Simulation summary

r2SCAN meta-GGA predicts that MgGaAl (Pnma) has a mass density of 3.66 g/cm3, an E_compound − E_competing phases of -4 meV/atom, a cohesive energy of the solid of 2.83 eV/atom and a D(E_F) of 0.28 per eV per atom.
r2SCAN meta-GGA gives SbO(PO₄) (P2₁2₁2₁) a mass density of 4.15 g/cm3, an E_compound − E_competing phases of 13 meV/atom and a cohesive energy of the solid of 4.80 eV/atom.
r2SCAN+rVV10 gives MgMoN2 (P63/mmc) a mass density of 6.42 g/cm3, an E_compound − E_competing phases of -239 meV/atom and a cohesive energy of the solid of 5.48 eV/atom.
r2SCAN meta-GGA predicts that MgBeSi₂P₄ (I4̄) has a mass density of 2.36 g/cm3, an E_compound − E_competing phases of 54 meV/atom and a cohesive energy of the solid of 3.98 eV/atom.
r2SCAN+rVV10 predicts that beta-K₂Hg₃Ge₂S₈ has a mass density of 4.68 g/cm3, an E_compound − E_competing phases of -17 meV/atom and a cohesive energy of the solid of 3.10 eV/atom. Measurements on K2Hg3Ge2S8 (α, orthorhombic, Aea2) find a density of 4.674 g/cm³ (from X-ray cell).
r2SCAN meta-GGA gives FePd₄ (I4/m) a mass density of 11.01 g/cm3, an E_compound − E_competing phases of 26 meV/atom, a cohesive energy of the solid of 4.34 eV/atom and a D(E_F) of 0.82 per eV per atom.
r2SCAN+rVV10 gives Sc₂AgSi₂ (P4/mbm) a mass density of 4.78 g/cm3, an E_compound − E_competing phases of 36 meV/atom, a cohesive energy of the solid of 4.92 eV/atom and a D(E_F) of 0.50 per eV per atom.
r2SCAN+U predicts that CaV₂(AsO₄)₂F₂ (C2) has a mass density of 3.89 g/cm3 and an E_compound − E_competing phases of 23 meV/atom.
r2SCAN meta-GGA predicts that ScCd₃ (P6₃/mmc) has a mass density of 7.52 g/cm3, an E_compound − E_competing phases of -25 meV/atom and a D(E_F) of 0.55 per eV per atom.
r2SCAN+rVV10 predicts that HgIn₄As₄Se (R3m) has a mass density of 6.09 g/cm3, an E_compound − E_competing phases of 10 meV/atom and a cohesive energy of the solid of 2.97 eV/atom.
r2SCAN meta-GGA gives ZrCoBe (Cmcm) a mass density of 6.51 g/cm3, an E_compound − E_competing phases of 54 meV/atom, a cohesive energy of the solid of 4.98 eV/atom and a D(E_F) of 0.53 per eV per atom.
r2SCAN meta-GGA gives scheelite-type AgTcO₄ a mass density of 5.52 g/cm3, an E_compound − E_competing phases of -154 meV/atom and a cohesive energy of the solid of 4.64 eV/atom.
r2SCAN meta-GGA predicts that SrCu₅P₂ (Immm) has a mass density of 6.48 g/cm3, an E_compound − E_competing phases of 57 meV/atom, a cohesive energy of the solid of 3.87 eV/atom and a D(E_F) of 0.29 per eV per atom.
r2SCAN meta-GGA gives Fe4Co8Ga3Ge (R-3m) a mass density of 8.87 g/cm3, an E_compound − E_competing phases of -1 meV/atom, a cohesive energy of the solid of 4.55 eV/atom and a D(E_F) of 0.26 per eV per atom.
r2SCAN+rVV10 predicts that La₃ZnSi₂ (Cmcm) has a mass density of 5.68 g/cm3, an E_compound − E_competing phases of 2 meV/atom, a cohesive energy of the solid of 4.69 eV/atom and a D(E_F) of 0.41 per eV per atom.
r2SCAN+U gives Mn2(PO4)F (C2/c) a mass density of 3.87 g/cm3 and an E_compound − E_competing phases of -40 meV/atom.
r2SCAN+rVV10 predicts that AuGeAs (C2) has a mass density of 8.95 g/cm3, an E_compound − E_competing phases of 36 meV/atom and a cohesive energy of the solid of 3.72 eV/atom.
r2SCAN+U predicts that GaCrTeO₆ (P4₂nm) has a mass density of 6.12 g/cm3 and an E_compound − E_competing phases of 0 meV/atom.
r2SCAN meta-GGA gives Gd2BiO2 (I4/mmm) a mass density of 8.85 g/cm3, an E_compound − E_competing phases of -93 meV/atom, a cohesive energy of the solid of 6.07 eV/atom and a D(E_F) of 0.13 per eV per atom.
r2SCAN meta-GGA gives quaternary Heusler TiFeCoAl a mass density of 6.59 g/cm3, an E_compound − E_competing phases of -14 meV/atom and a cohesive energy of the solid of 4.88 eV/atom.
r2SCAN meta-GGA predicts that Y₅GaSn₂ (I4/mcm) has a mass density of 5.69 g/cm3, an E_compound − E_competing phases of 11 meV/atom, a cohesive energy of the solid of 4.52 eV/atom and a D(E_F) of 0.60 per eV per atom.
r2SCAN+rVV10 gives MgPt₂Ge (Cmcm) a mass density of 12.71 g/cm3, an E_compound − E_competing phases of 55 meV/atom, a cohesive energy of the solid of 5.17 eV/atom and a D(E_F) of 0.23 per eV per atom.
r2SCAN+U predicts that Y₂Cu₂O₅ (Pnma) has a mass density of 5.16 g/cm3 and an E_compound − E_competing phases of 49 meV/atom.
r2SCAN meta-GGA gives BaMnTeO₆ (P312) a mass density of 5.25 g/cm3, an E_compound − E_competing phases of -68 meV/atom and a cohesive energy of the solid of 4.76 eV/atom.